compound; space group; case; theory; remark; result
Mg2SiO4; Fd-3m; -; PBEsol; doubtful; direction-averaged hole mass m_h (harmonic mean) 2.747 m0
PbSn3S4; Pm; -; LDA; -; direction-averaged hole mass m_h (harmonic mean) 0.170 m0
CsKCa2Sb2; P4mm; -; vdW-DF2; doubtful; direction-averaged hole mass m_h (harmonic mean) 1.101 m0
Cd2Zn2Hg2S3Se3; Cm; -; r²SCAN; -; "direction-averaged hole mass m_h (harmonic mean) 0.215 m0; median optical transition energy E_med 5.200 eV; energy of mixing ΔE_mix (reference states: Cd2Hg4S3Se3 and Cd2Zn4S3Se3, both in space group Cm) 13.01 meV/atom"
SrCaAl2O5; Cm; -; r²SCAN; doubtful; direction-averaged hole mass m_h (harmonic mean) 1.368 m0
Cs2SnCl4Br2; I4/mmm; -; N12; doubtful; direction-averaged hole mass m_h (harmonic mean) 1.822 m0
KCuH2; I-42d; -; PBEsol; -; "direction-averaged hole mass m_h (harmonic mean) 0.605 m0; G_Hill 16.34 GPa; Young's modulus (Voigt–Reuss–Hill average) 42.44 GPa; elastic tensor component C11 72.50 GPa; elastic tensor component C12 11.19 GPa; elastic tensor component C13 26.33 GPa"
PbSb2O6-type CaSb2O6; -; -; AM05; -; direction-averaged hole mass m_h (harmonic mean) 3.350 m0
Pd3V2S8; P-3m1; -; rVV10; -; "direction-averaged hole mass m_h (harmonic mean) 1.108 m0; G_Hill 8.36 GPa; Young's modulus (Voigt–Reuss–Hill average) 21.92 GPa; elastic tensor component C11 31.14 GPa; elastic tensor component C12 14.92 GPa"
InGaSSe; P3m1; 2D form, layer count 4; r²SCAN+D3(BJ)-ATM; -; direction-averaged hole mass m_h (harmonic mean) 3.057 m0
LaAt3; Cmcm; 2D form, 1 ML; rVV10; -; direction-averaged hole mass m_h (harmonic mean) 0.388 m0
RbHgF2Br; P21/m; -; r²SCAN+D3(BJ)-ATM; doubtful; direction-averaged hole mass m_h (harmonic mean) 4.560 m0